Calculations on the reaction O-H* + MgCp2 → O-Mg(C5H5)* + CpH (first ligand exchange) on Si(100)-(2×1), with one OH and one H on each dimer, and every OH on the same side of the row (1.18 nm² cell) with r2SCAN+rVV10 yield a change in the cell's outward dipole (at the transition state, from the surface before the step) of -0.25 e Å, a Hirshfeld charge of the reacting H atom (at the transition state) of 0.07 e, a Hirshfeld charge of the reacting Mg atom (at the transition state) of 0.46 e and a change in the cell's outward dipole (after the step, with any gaseous product gone, from the surface before the step) of -0.17 e Å.